Calculated properties

- LaCu2Sb2O4S2 (space group I4/mmm), 121Sb Mössbauer spectrum: r2SCAN+rVV10 Sb isomer shift relative to InSb -6.16 mm/s, e²qQ for Sb 7.13 mm/s, main component V<sub>zz</sub> of the EFG tensor at Sb -16.3 ×10²¹ V/m², quadrupole asymmetry parameter for antimony 0.00
- hexagonal In<sub>3</sub>Sb (space group P6<sub>3</sub>/mmc), 121Sb Mössbauer spectrum: r2SCAN+rVV10 Sb isomer shift relative to InSb -2.53 mm/s, e²qQ for Sb -2.91 mm/s, main component V<sub>zz</sub> of the EFG tensor at Sb 6.63 ×10²¹ V/m², quadrupole asymmetry parameter for antimony 0.00
- La2Co4Ge3Sb (space group P4mm), 121Sb Mössbauer spectrum: r2SCAN Sb isomer shift relative to InSb 1.80 mm/s, e²qQ for Sb -7.04 mm/s, main component V<sub>zz</sub> of the EFG tensor at Sb 16.0 ×10²¹ V/m², quadrupole asymmetry parameter for antimony 0.06
- Fr2Ga2Sb2O7 (space group P-3m1), 121Sb Mössbauer spectrum: r2SCAN Sb isomer shift relative to InSb -1.23 mm/s, e²qQ for Sb 13.99 mm/s, main component V<sub>zz</sub> of the EFG tensor at Sb -31.9 ×10²¹ V/m², quadrupole asymmetry parameter for antimony 0.00
- tetragonal Ge<sub>5</sub>SbTe<sub>4</sub> (space group I4/mmm), 121Sb Mössbauer spectrum: r2SCAN+rVV10 Sb isomer shift relative to InSb -1.25 mm/s, e²qQ for Sb 5.11 mm/s, main component V<sub>zz</sub> of the EFG tensor at Sb -11.6 ×10²¹ V/m², quadrupole asymmetry parameter for antimony 0.00
- Pd2Pt3Sb2 (space group C2/m), 121Sb Mössbauer spectrum: r2SCAN Sb isomer shift relative to InSb 1.10 mm/s, e²qQ for Sb 1.20 mm/s, main component V<sub>zz</sub> of the EFG tensor at Sb -2.74 ×10²¹ V/m², quadrupole asymmetry parameter for antimony 0.45
- Sn5Sb (space group P6/mmm), 121Sb Mössbauer spectrum: r2SCAN Sb isomer shift relative to InSb -2.53 mm/s, e²qQ for Sb 4.89 mm/s, main component V<sub>zz</sub> of the EFG tensor at Sb -11.2 ×10²¹ V/m², quadrupole asymmetry parameter for antimony 0.00
- tetragonal LiIrSb (space group P4/nmm), 121Sb Mössbauer spectrum: r2SCAN Sb isomer shift relative to InSb 0.93 mm/s, e²qQ for Sb 5.72 mm/s, main component V<sub>zz</sub> of the EFG tensor at Sb -13.0 ×10²¹ V/m², quadrupole asymmetry parameter for antimony 0.00
- 6H-A phase of Ba<sub>3</sub>NiSb<sub>2</sub>O<sub>9</sub>, 121Sb Mössbauer spectrum: r2SCAN Sb isomer shift relative to InSb 7.66 mm/s, e²qQ for Sb -0.58 mm/s, main component V<sub>zz</sub> of the EFG tensor at Sb 1.31 ×10²¹ V/m², quadrupole asymmetry parameter for antimony 0.17
- trigonal CaZnSbH (space group P3m1), 121Sb Mössbauer spectrum: r2SCAN Sb isomer shift relative to InSb 1.66 mm/s, e²qQ for Sb 3.76 mm/s, main component V<sub>zz</sub> of the EFG tensor at Sb -8.59 ×10²¹ V/m², quadrupole asymmetry parameter for antimony 0.00
- monoclinic AuSbTe (space group C2/c), 121Sb Mössbauer spectrum: r2SCAN+rVV10 Sb isomer shift relative to InSb -2.90 mm/s, e²qQ for Sb 6.36 mm/s, main component V<sub>zz</sub> of the EFG tensor at Sb 14.5 ×10²¹ V/m², quadrupole asymmetry parameter for antimony 0.99
- AgSbSe2 (space group R-3m), 121Sb Mössbauer spectrum: r2SCAN Sb isomer shift relative to InSb -7.60 mm/s, e²qQ for Sb -0.16 mm/s, main component V<sub>zz</sub> of the EFG tensor at Sb 0.37 ×10²¹ V/m², quadrupole asymmetry parameter for antimony 0.00
- MnNi14Sb (space group P4/mmm), 121Sb Mössbauer spectrum: r2SCAN Sb isomer shift relative to InSb 3.41 mm/s, e²qQ for Sb -1.00 mm/s, main component V<sub>zz</sub> of the EFG tensor at Sb 2.28 ×10²¹ V/m², quadrupole asymmetry parameter for antimony 0.00
- orthorhombic CdSb (space group Pbca), 121Sb Mössbauer spectrum: r2SCAN+rVV10 Sb isomer shift relative to InSb -0.17 mm/s, e²qQ for Sb -8.97 mm/s, main component V<sub>zz</sub> of the EFG tensor at Sb 20.5 ×10²¹ V/m², quadrupole asymmetry parameter for antimony 0.28
- Y4Sb3 (space group I-43d), 121Sb Mössbauer spectrum: r2SCAN+rVV10 Sb isomer shift relative to InSb 1.69 mm/s, e²qQ for Sb -3.42 mm/s, main component V<sub>zz</sub> of the EFG tensor at Sb 7.80 ×10²¹ V/m², quadrupole asymmetry parameter for antimony 0.00
- tetragonal InAlSb<sub>2</sub> (space group P-4m2), 121Sb Mössbauer spectrum: r2SCAN+rVV10 Sb isomer shift relative to InSb 0.97 mm/s, e²qQ for Sb 1.26 mm/s, main component V<sub>zz</sub> of the EFG tensor at Sb -2.88 ×10²¹ V/m², quadrupole asymmetry parameter for antimony 0.67
- tetragonal AlSb (space group P4<sub>2</sub>/mnm), 121Sb Mössbauer spectrum: r2SCAN+rVV10 Sb isomer shift relative to InSb 1.38 mm/s, e²qQ for Sb -0.40 mm/s, main component V<sub>zz</sub> of the EFG tensor at Sb 0.91 ×10²¹ V/m², quadrupole asymmetry parameter for antimony 0.10
- tetragonal Pd<sub>5</sub>SiSb (space group P4/mmm), 121Sb Mössbauer spectrum: r2SCAN Sb isomer shift relative to InSb 0.86 mm/s, e²qQ for Sb -2.20 mm/s, main component V<sub>zz</sub> of the EFG tensor at Sb 5.01 ×10²¹ V/m², quadrupole asymmetry parameter for antimony 0.00
- SbPS4 (space group P21/m), 121Sb Mössbauer spectrum: r2SCAN+rVV10 Sb isomer shift relative to InSb -6.13 mm/s, e²qQ for Sb 7.68 mm/s, main component V<sub>zz</sub> of the EFG tensor at Sb -17.5 ×10²¹ V/m², quadrupole asymmetry parameter for antimony 0.25
- monoclinic Sb(SeO<sub>3</sub>)F (space group P2<sub>1</sub>/m), 121Sb Mössbauer spectrum: r2SCAN+rVV10 Sb isomer shift relative to InSb -6.63 mm/s, e²qQ for Sb 15.43 mm/s, main component V<sub>zz</sub> of the EFG tensor at Sb -35.2 ×10²¹ V/m², quadrupole asymmetry parameter for antimony 0.18
- monoclinic Pd<sub>3</sub>GaSb (space group P2<sub>1</sub>/m), 121Sb Mössbauer spectrum: r2SCAN Sb isomer shift relative to InSb 0.79 mm/s, e²qQ for Sb 4.41 mm/s, main component V<sub>zz</sub> of the EFG tensor at Sb -10.1 ×10²¹ V/m², quadrupole asymmetry parameter for antimony 0.90
- hexagonal Sr<sub>2</sub>Au<sub>2</sub>BiSb (space group P-6m2), 121Sb Mössbauer spectrum: r2SCAN+rVV10 Sb isomer shift relative to InSb 1.18 mm/s, e²qQ for Sb 11.29 mm/s, main component V<sub>zz</sub> of the EFG tensor at Sb -25.8 ×10²¹ V/m², quadrupole asymmetry parameter for antimony 0.00
- triclinic Hg<sub>3</sub>Sb<sub>2</sub>Br<sub>2</sub> (space group P-1), 121Sb Mössbauer spectrum: r2SCAN+rVV10 Sb isomer shift relative to InSb -2.27 mm/s, e²qQ for Sb 7.99 mm/s, main component V<sub>zz</sub> of the EFG tensor at Sb -18.2 ×10²¹ V/m², quadrupole asymmetry parameter for antimony 0.64
- cubic MgIrSb (space group F-43m), 121Sb Mössbauer spectrum: r2SCAN Sb isomer shift relative to InSb 2.04 mm/s, e²qQ for Sb 0.00 mm/s